Simulation summary

Q: What does r²SCAN+rVV10 give for one He atom in B-doped silica glass with B/Si = 4/15 (simulated as Si30B8O72) (at one cell's bottleneck, in a ring of 8 Si and 8 O atoms, centred 2.14 Å from the nearest atom of the undisturbed glass, closest contact He to O 2.36 Å, at the transition state) (remark: the glass is a bond-switching model)?
A: The Bader charge on He is -0.02 e, the maximum atomic displacement of the glass is 0.23 Å and the glass strain energy is 0.06 eV.